Computed values

crystal & space group & theory & result \\
\hline
Sr3IrO5 & C2/c & HSE06 & volume 15 Å³/atom \\
Ni₄Pd₆H & Cmmm & r2SCAN & volume 12 Å³/atom \\
Fe2Ga3Al5 & Cm & r2SCAN & volume 15 Å³/atom \\
CsNiCoF6 & Imma & r2SCAN+U & net moment 0.2 μB/atom \\